{"compound": "amorphous InGaZnO4 (a-InGaZnO4)", "system": "O atom (bonded to 1 In, 1 Ga and 2 Zn; 3.86 Å from the defect) at interstitial H (charge +1; as a hydroxyl; nearest metals Zn at 2.2 Å, In at 2.6 Å, Ga at 2.7 Å, In at 2.8 Å and Ga at 2.9 Å)", "method": "DFT (r2SCAN)", "remark": "not checked against measurements; a learned potential made the glass; without the cell's charged background, about 0.2 eV higher per unit of positive charge; with the core hole its sign may differ", "initial-state contribution to the O 1s binding energy shift from the average over O atoms in the defect-free film [eV]": 0.38, "O 1s binding energy shift without final-state effects, relative to the same atom in the absence of the defect [eV]": -0.12}